Computed values

monoclinic ZrO2 (P21/c), C–C defect pair (C_O–C_O), charge +1, spin 1/2, on the O site with 3 Zr at a mean 2.09 Å and the O site with 3 Zr at a mean 2.09 Å, about C1 symmetry, nucleus: Zr with 5 O at 2.09 to 2.20 Å and 2 C at 2.24 to 2.33 Å, 2.33 Å from the atom with the most spin by PBEsol on HSE06 geometries (remark: hardly checked against measurements for such a metal; the orbital term is left out, and may be large; the isotropic part lacks core polarization) => axial ⁹¹Zr hyperfine coupling b (A∥ = a + 2b) -14.8 MHz
hexagonal WC (P-6m2), WC-type, [2-1-10] tension under a constant hydrostatic tensile stress of 2 GPa, other stress components relaxed, stress and strain relative to the hydrostatic state by GGA-PBEsol => true tensile stress (at 30% tensile strain) 60.6 GPa
second transition state in the aqueous cleavage of the Si-Si bond of Si(OH)3-Si(GeH3)3 (a cluster model of SiGe) by HF, 3 further explicit waters, etchant at 1 mol/L, associative path; at this point: Si-Si breaks by ωB97M-V/SMD//B3LYP-D4 => Si-Si Wiberg bond order (bond to the leaving group) 0.22, intrinsic atomic orbital charge on the central Si 1.92 e, intrinsic atomic orbital charge on the leaving Si -0.40 e
bare rutile SnO2(110), C atom (in C5H7O2; bonded to H and 2 C) of reacted acetylacetone (enol) (split into C5H7O2 (on Sn) and H (on O)), coverage 0.78 per nm² by HSE06 ΔSCF on r²SCAN+rVV10 geometries (remark: its lab check passed, but had no case like this; other products may be lower) => core-level C 1s binding energy (from the vacuum level of the adsorbate-free surface, calibrated to one measured line) 290.27 eV
the first intermediate in the aqueous cleavage of the Si-N bond of Si(NHSiH3)2(NH2)-NHSiH3 (a cluster model of silicon nitride) by H2PO4⁻, 3 further explicit waters, etchant at 1 mol/L, associative path; at this point: adduct by ωB97M-V/SMD//B3LYP-D4 => Si-N Wiberg bond order (bond to the leaving group) 0.72, intrinsic atomic orbital charge on the central Si 1.70 e, intrinsic atomic orbital charge on the leaving N -1.17 e, Si-O Wiberg bond order (new bond) 0.51
amorphous InGaZnO4 (cooled at 3 K/ps), O atom (bonded to 1 In, 1 Ga and 2 Zn; 3.83 Å from the defect) at an O vacancy with one H 2.1 Å away (charge -1; as H on metal; the missing O was bonded to 2 In, 1 Ga and 1 Zn; the metals nearest to the vacant site are In at 1.3 Å, In at 2.1 Å, Ga at 2.3 Å, Zn at 2.7 Å and Ga at 3.4 Å) by r²SCAN (remark: such values missed their lab check; a learned potential made the glass; metals trap two of the electrons, and in HSE06 such forms are almost never as stable as charge +1) => quadrupole coupling C_Q of ¹⁷O -2.63 MHz, field-gradient asymmetry η 0.24
adsorbate-free W(110), Cl atom (bonded to Ta) of intact adsorbed TaCl5, θ = 0.88 nm⁻² by PBEsol ΔSCF on r²SCAN+rVV10 geometries (remark: its lab check passed, but had no case like this; partly dissociated, with a bond stretched by over 18%; at best metastable, as a reacted form is lower; a charge-transfer final state, so the main line may lie higher) => core-level Cl 2p3/2 binding energy (from the Fermi level, calibrated to one measured line) 198.35 eV
Mo(C6H6)(CO)2 + SiH2Cl2 → Mo(SiH2Cl)(C6H6)Cl(CO)2 (gas phase, oxidative addition) by ωB97X-D3(BJ) => activation entropy at 298 K and 1 bar (from separated reactants, singlet path) -190.8 J/(mol K), zero-point contribution to the activation enthalpy (from separated reactants, singlet path) 5.3 kJ/mol
O_i near the a-SiO2/a-InGaZnO4 interface, 4.7 Å from interface 1 on the amorphous InGaZnO4 side, bonds to 1 In, 1 O, 1 Zn in charge state +2 and to 1 Ga, 1 In, 1 Zn in charge state -2 by HISS (remark: one site in one model; not converged with the cell's size; the same calculation in HSE06 missed its lab check) => effective correlation energy U (charge -1) -1.44 eV
Mg/Si co-doped rocksalt Al0.75Sc0.25N with 8.33% Mg and 8.33% Si on the cation sites, cell and ions relaxed to zero stress, single Al28Sc12Si4Mg4N48 SQS cell by r²SCAN+rVV10 (remark: this method missed its lab check) => energy relative to the wurtzite phase 195.3 meV per formula unit
reaction Co(Me-amd)2* → Co(Me-amd)* + Me-amd* on Si-terminated CoSi2(111) precovered with 8.1 Cl per nm², 1.49 nm² cell, Me-amd: N,N'-dimethylacetamidinate by harmonic transition-state theory on r²SCAN+rVV10//rev-vdW-DF2 (remark: the same calculation in rev-vdW-DF2 missed its lab check on clean surfaces' barriers; the surface itself rearranges; includes a transfer of charge that depends on the cell, and is probably overstated; the layer rearranges into a higher form than its reference, and a lower one may exist; only an estimate, as no saddle converged; may be too fast, as any rise to the separated fragments isn't counted; may be bound too weakly, as this method favours another spin) => log10 of the forward rate constant in s⁻¹ (200 °C) -22.8, log10 of the forward rate constant in s⁻¹ (300 °C) -17.0, log10 of the forward rate constant in s⁻¹ (400 °C) -12.9
defect complex V_O + 2 H near the heterointerface of a monoclinic HfO2(001) film on amorphous SiO2, 2.0 angstroms inside the SiO2 (amorphous) from interface 1 by r²SCAN (remark: one site in one model; a nearby site is lower; a lower state of another sort isn't counted; not checked against measurements) => binding energy (positive if bound) relative to 2 free H atoms (charge 0 before and after) 5.14 eV, binding energy (positive if bound) relative to 2 free H atoms (Fermi level at the CBM of monoclinic HfO2) 5.14 eV
gaseous CHF2CHF, name: 1,2,2-trifluoroethyl radical by G0W0@ωB97X-D3(BJ)//ωB97X-D3(BJ) (remark: not checked against measurements) => binding energy of occupied level 1 (counted from the highest, with levels of like energy grouped) 10.0 eV, binding energy of occupied level 2 (counted from the highest, with levels of like energy grouped) 13.5 eV, binding energy of occupied level 3 (counted from the highest, with levels of like energy grouped) 15.2 eV, binding energy of occupied level 4 (counted from the highest, with levels of like energy grouped) 15.3 eV, binding energy of occupied level 5 (counted from the highest, with levels of like energy grouped) 16.0 eV, binding energy of occupied level 6 (counted from the highest, with levels of like energy grouped) 16.4 eV
bare TiN(100), surface N atom (bonded to 5 Ti, and to W of the adsorbate; level with the adsorbate-free surface's top heavy atom) beside intact adsorbed WOCl4, coverage 0.86 per nm² by r²SCAN on r²SCAN+rVV10 geometries => Bader charge of N (ground state) -1.80 e, Bader charge of N (with the core hole, counting its charge) -1.51 e
bare Au(111) substrate, ordered monolayer of the carboxylic acid C7H6O2 (R-COOH → RCOO* + ½ H2, R = phenyl), packing density 3.92 molecules/nm², 2 per supercell by rev-vdW-DF2 (remark: not checked against measurements; without the herringbone reconstruction) => reaction energy per molecule (from the uncoated surface and the gas, negative if favourable) 0.00 eV, reaction energy per area (from the uncoated surface and the gas, negative if favourable) 0.0 eV/nm², work function of the uncoated surface 5.50 eV
aqueous Ge–O cleavage reaction between F⁻ and Ge(OH)F2-OSiH3 (a molecular model of the oxide of SiGe), with 3 extra explicit water molecules and 1 M etchant, via an associative route by ωB97M-V/C-PCM//B3LYP-D4 (remark: this method missed its lab check) => Gibbs energy of the reactant complex relative to the separated reactants (25 °C) 12.9 kJ/mol, Gibbs energy of the first transition state relative to the separated reactants (Ge-O forms, 25 °C) 8.3 kJ/mol, Gibbs energy of the first intermediate relative to the separated reactants (adduct, 25 °C) -23.7 kJ/mol, Gibbs energy of the second intermediate relative to the separated reactants (adduct, 25 °C) -45.1 kJ/mol, Gibbs energy of the third transition state relative to the separated reactants (Ge-F forms and H transfer, 25 °C) 5.1 kJ/mol, Gibbs energy of the third intermediate relative to the separated reactants (adduct, 25 °C) -3.1 kJ/mol